Crystal	Space group	System	Functional	Remark	Result
tetragonal Ta₃P	P4₂/n, #86	(001)-oriented surface, outermost layer 2 Ta, subsurface TaP	r2SCAN	-	work function 4.13 eV
monoclinic SrTeO₃·H₂O	P2₁/c, #14	(010)-oriented surface, outermost layer O, subsurface Te	r²SCAN+rVV10	-	computed gap at face 4.09 eV
tetragonal In₂CuAsSe₂	I-4m2, #119	(103)-oriented surface, outermost layer Se, subsurface As, Se and CuIn₂	r²SCAN+rVV10	-	work function 6.16 eV
triclinic RuP₂O₇	P-1, #2	(011)-oriented surface, outermost layer a half layer of O, subsurface P, a half layer of O and 2 O	r2SCAN	-	moment within spheres of topmost atoms (Ru) 1.08 μB
BiAl2Se4	P4/nnc	Se vacancy	DD-RSH-CAM	-	transition level above valence band (+2/0) 1.76 eV; transition level below conduction band (+2/0) 1.54 eV; transition level above valence band (0/-2) 1.94 eV; transition level below conduction band (0/-2) 1.36 eV; transition level above valence band (-2/-3) 2.65 eV; transition level below conduction band (-2/-3) 0.65 eV
monoclinic SrO₂	C2/c, #15	substitutional nitrogen on the oxygen site (N_O)	HSE06	-	transition level above valence band (+1/0) 1.42 eV; transition level below conduction band (+1/0) 3.75 eV; transition level above valence band (0/-1) 3.20 eV; transition level below conduction band (0/-1) 1.97 eV
hexagonal GaCa₆N₅	P6₃/mcm, #193	substitutional oxygen on the nitrogen site (O_N), Wyckoff position 4d (1/3, 2/3, 0), most favorable growth conditions for the defect	r²SCAN with HSE06 band edges	-	formation energy with Fermi level in mid gap -0.54 eV
rock-salt VN	Fm-3m, #225	dilute substitutional barium on the vanadium site (Ba_V)	r2SCAN	-	heat of solution at saturation 7.35 eV; change of volume 22.2 Å³ per solute atom
hexagonal GaN	-	carbon–calcium defect pair (C_N–Ca_Ga)	HSE06	C_N–Ca_Ga(+4) may not be converged	transition level above valence band (+4/+2) 0.66 eV; transition level below conduction band (+4/+2) 2.54 eV
InDyO₃	Ia-3, #206	disordered solid solution	r2SCAN	-	mean nearest neighbour distances (In–O) 2.21 Å; mean nearest neighbour distances (Dy–O) 2.27 Å
CdAl4As4Se	R3m	In on Cd's site, in the growth that favours it most	r²SCAN with HSE06 band edges	-	formation energy with Fermi level at valence band top (charge +1) -0.84 eV; formation energy with Fermi level at valence band top (charge -1) 3.09 eV
wurtzite AlN	P6₃mc, #186	zirconium–vacancy defect pair (Zr_Al–V_N)	PBE0	Zr_Al–v_N(+4) may not be converged; at or just beyond a band edge in HSE06	transition level above valence band (+4/+3) 0.29 eV; transition level below conduction band (+4/+3) 6.03 eV